| formula | case | method | remark | shortest Si–Ni bond length [Å] | longest Si–Ni bond [Å] | silicon–silicon bond length [Å] | r(Si_surf–O_ads) [Å] |
|---|---|---|---|---|---|---|---|
| clean NiSi(010) surface (indexed in Pnma with b as the shortest axis) | surface Si atom (bonded to 4 Ni and Si, and to O of the adsorbate; level with the adsorbate-free surface's top heavy atom) beside intact adsorbed MoOCl4, adsorbed at an areal density of 0.89/nm² | r2SCAN+rVV10 | the thin slab distorts; the surface is metastable, as it has a lower form; at best metastable, as a reacted form is lower | 2.25 | 2.43 | 2.44 | 1.67 |